DFT results

Compound & Symmetry & Functional & Mean atomic volume [Å^3/atom] \\
\hline
MgPd2Ag & Fm-3m & MS1 & 15.7 \\
rhombohedral InGaZnO$_4$ (IGZO) & R3m & r²SCAN & 11.7 \\
rhombohedral W$_2$V$_5$ & R$\bar{3}$m & GGA-PBEsol & 13.7 \\
monoclinic Zn$_2$PbCs$_2$S$_4$ & C2/m & r²SCAN & 27.9 \\